{"compound": "ZrSi2(021) slab with one Ge atom substituted at the Zr site 4.3 Å below its Si-terminated surface", "system": "axes c < a < b", "method": "rev-vdW-DF2", "Ge height above the topmost atoms of the clean surface [Å]": -4.15, "Ge off-centering distance [Å]": 0.48, "shortest d(Ge–Si) [Å]": 2.51, "Ge Bader charge [e]": 0.05, "maximum host-atom displacement [Å]": 0.18}
{"compound": "ullmannite-type NiSbSe", "system": "r2SCAN lattice parameters and atomic positions", "method": "PBEsol + Boltzmann transport with a constant mean free path", "remark": "not checked against measurements", "relative resistivity change in a transverse magnetic field (orbital effect, averaged over three axes, B times mean free path of 100 T nm) [%]": 1.2, "relative resistivity change in a transverse magnetic field (orbital effect, averaged over three axes, B times mean free path of 1000 T nm) [%]": 50, "ordinary (orbital) longitudinal magnetoresistance averaged over three axes at a field–mean-free-path product of 100 T nm [%]": 0.78, "ordinary (orbital) longitudinal magnetoresistance averaged over three axes at a field–mean-free-path product of 1000 T nm [%]": 28}
{"compound": "amorphous HfO2 on monolayer WS2", "system": "O atom (bonded to 3 Hf at 2.06 to 2.11 Å; 1.5 Å into the amorphous HfO2 from the interface) in a stack", "method": "HSE06 ΔSCF on HSE06+D3(BJ) geometries", "remark": "atoms' shifts narrowly missed their lab check; one small model of the interface", "O 1s CLS vs. mean BE inside a-HfO2 [eV]": -0.15}
{"compound": "amorphous SiO2 with 4.1 OH/nm²", "system": "reaction [C4H9O3P]H* + RuCp2 → [C4H9O3P]Ru(C5H5)* + CpH (RuCp2 = bis(cyclopentadienyl)ruthenium) at a full inhibitor layer of butylphosphonic acid (bound by BuPO3H2 + OH* → PC4H10O3* + H2O; 3.4 per nm²), less one molecule per cell,, surface cell area 1.45 nm²", "method": "rev-vdW-DF2//r2SCAN+rVV10", "remark": "not checked against measurements; one patch of a glass that a learned potential made; the slab has a lower form", "ETS relative to the separated reactants [eV]": 1.34, "activation barrier from the adsorbed state [eV]": 2.21, "ΔEr for forming the adsorbed products from the non-interacting reactants [eV]": 0.15, "reaction energy between isolated reactants and isolated products [eV]": 1.73}
{"compound": "ZB Al0.83Sc0.17N containing 8.33% lutetium (cation basis)", "system": "fully relaxed, single Al36Sc8Lu4N48 SQS", "method": "r²SCAN", "remark": "not checked against measurements", "lattice constant a [Å]": 4.515}
{"compound": "gas-phase dissociative electron attachment e⁻ + EtCOMe → CH3CH2CO + CH3⁻", "system": "parent molecule: 2-butanone", "method": "r2SCAN-D4//ωB97X-D3(BJ)", "remark": "not checked against measurements", "thermodynamic threshold (T = 0 K) [eV]": 3.43}
{"compound": "Si27C18O45H54 supercell representing low-k OSG (SiCOH) with 2 terminal methyls per 3 Si", "system": "reaction Si-CH3 + CH3OH → Si-OCH3 + CH4 of one molecule with one Si-CH3 bond, one representative site, d(Si–C) = 1.83 Å, attacked Si bound to 3 O + 1 C, leaving C to 3 H + 1 Si, ∠Si–C–X = 108°, 111°, 113°", "method": "transition-state theory on r2SCAN+rVV10", "remark": "not checked against measurements; the glass is a bond-switching model; no tunnelling or back reaction", "log10 of the frequency factor in s⁻¹ at 25 °C, zero-point term included": 14.4, "log₁₀ of the elementary-step rate constant in s⁻¹ once the molecule has reached the bond, at 400 °C": -0.7, "log10 per-bond rate (s⁻¹, equilibrated with 1 bar of gas, 400 °C)": -9.0, "log10 of the frequency factor in s⁻¹ at 400 °C, zero-point term included": 13.0, "log₁₀ of the elementary-step rate constant in s⁻¹ once the molecule has reached the bond, at 900 °C": 4.7, "log10 per-bond rate (s⁻¹, equilibrated with 1 bar of gas, 900 °C)": -3.4}
{"compound": "wurtzite BeO with Zn on 4.17% of the cation sites", "system": "stress-free, one quasi-random Be46Zn2O48 cell", "method": "HSE", "remark": "not checked against measurements", "kt² [%]": 0.3}
{"compound": "amorphous In-Ga-Zn oxide (In:Ga:Zn = 1:1:4)", "system": "O atom (bonded to 2 In and 2 Zn; 2.93 Å from the defect) at interstitial H (charge -1; as H on metal; nearest metals Zn at 1.7 Å, In at 1.9 Å, Zn at 2.5 Å, In at 2.9 Å and Zn at 3.2 Å)", "method": "HSE06 on r2SCAN geometries", "remark": "such values missed their lab check; a learned potential made the glass; usually not the lowest form at this charge; the sign means little, as η is near 1", "electric quadrupole coupling constant C_Q of the O-17 nucleus [MHz]": 3.54}
{"compound": "dissociative electron attachment to gas-phase AuS yielding S⁻ and Au", "method": "PBE0-D3(BJ)//ωB97X-D3(BJ)", "remark": "not checked against measurements; includes a large, rough spin-orbit shift", "thermodynamic threshold (T = 0 K) [eV]": 0.68}
{"compound": "α-GeSe", "space_group": "Pnma, #62", "system": "interstitial Ru (Ru_i)", "method": "r2SCAN+rVV10", "remark": "the spin is unsure; a lower state may be missing", "number of unpaired spins in charge state +2": 0.0, "number of unpaired spins in charge state 0": 0.0, "number of unpaired spins in charge state -1": 1, "number of unpaired spins in charge state -2": 0.0, "on-site magnetic moment of Ru in the -1 charge state, integrated over the PAW sphere [μB]": 0.30}
{"compound": "gaseous MoF2(OH)", "system": "name: difluoro(hydroxo)molybdenum", "method": "ωB97M-V//ωB97X-D3(BJ)", "remark": "the doublet is spin-contaminated, so the true gap may differ much", "doublet–quartet electronic energy gap (ED − EQ) [eV]": 0.56}
{"compound": "the gas-phase ion-pair formation e⁻ + HfCl4(NMe3) → HfCl3(NMe3)⁺ + Cl⁻ + e⁻", "method": "B2GP-PLYP-D3(BJ)//ωB97X-D3(BJ)", "remark": "not checked against measurements", "thermodynamic threshold (T = 0 K) [eV]": 6.93}
{"compound": "amorphous InGaZnO4 of low density (5.24 g/cm³)", "system": "H atom (neighbours Zn at 1.62 Å (which has 4 O), In at 2.23 Å (4 O); nearest O at 2.76 and 2.97 Å) at an O vacancy holding one H (charge 0; as H on metal; the missing O was bonded to 1 In, 1 Ga and 1 Zn; nearest metals Zn at 1.9 Å, In at 2.3 Å, Ga at 3.2 Å, In at 3.7 Å and In at 3.8 Å)", "method": "r²SCAN", "remark": "not checked against measurements; a learned potential made the glass; it may ionize in a larger cell; this form is never the stable one in HSE06", "¹H isotropic hyperfine coupling constant [MHz]": 27.1, "A_min(¹H) (hyperfine principal value of smallest magnitude) [MHz]": 26.6, "second-strongest principal hyperfine coupling to the hydrogen-1 nucleus [MHz]": 26.7, "largest-magnitude eigenvalue of the ¹H hyperfine matrix [MHz]": 27.9}
{"compound": "Ge-O bond breaking by HF2⁻(aq) in GeO2 modeled as a Ge(OH)3-OGe(OH)3 cluster", "system": "explicit solvation by 3 further H2O, 1 mol dm⁻³ etchant, by an associative mechanism", "method": "ωB97M-V/SMD//B3LYP-D4", "remark": "this method missed its lab check", "electronic energy of the reactant complex relative to the isolated reactants [kJ/mol]": -81.2, "ΔE_elec of TS1 (Ge-F formation) vs. separated reactants [kJ/mol]": -65.7, "ΔEel (separated reactants → INT1 adduct) [kJ/mol]": -84.9, "electronic energy change from the isolated reactants to transition state 2 (hydrogen transfer) [kJ/mol]": -75.2, "electronic energy of the second intermediate (adduct) relative to the isolated reactants [kJ/mol]": -78.2, "electronic energy of TS3 (Ge-O bond cleavage) relative to the separated reactants [kJ/mol]": -69.7}
{"compound": "β-Ga2O3 (C2/m) with Br on 2.78% of the O sites (1.6×10²¹ cm⁻³)", "system": "periodic array of neutral dopants, site beside 3 Ga (1 of them tetrahedral), at the undoped r2SCAN lattice, no spin-orbit coupling", "method": "TASK on r2SCAN geometries", "remark": "the same calculation in HSE06 missed its lab check; forms that distort the whole host were lower", "calculated ΔEg on doping (host-like band edges) [eV]": -0.142}